## CdIn3Ga8 (P-4m2)
GGA-PBEsol results
remark: doubtful: the cell and its end members may not have kept one structure
mixing enthalpy with respect to Fd3̄m InGa₂ and Fd3̄m CdGa₂: 3.568 meV per atom

## Ga₄InCd (I4̄m2)
HISS results
remark: doubtful: the cell and its end members may not have kept one structure
mixing enthalpy with respect to Fd3̄m InGa₂ and Fd3̄m CdGa₂: -1.324 meV per atom